Formula	System	Functional	Remark	Frequency of resonant phonon scattering [THz]
β-carborundum	Cl substituting for C, in the q = +3 charge state	HSE06 (partly with r²SCAN force constants) + T-matrix	not checked against measurements; the defect's scattering is probably a little low; a weak resonance can come from the cell's size; from a small supercell, whose images affect the defect strongly	6.6